DFT-r2SCAN predicts that a-SiO2 of ordinary density, built by bond switching, containing one interstitial La atom (charge +3 e, most stable site in each amorphous cell, cell-averaged) (remark: this method missed its lab check; the glass is a bond-switching model) has a distance from La to its nearest atom of 2.43 Å.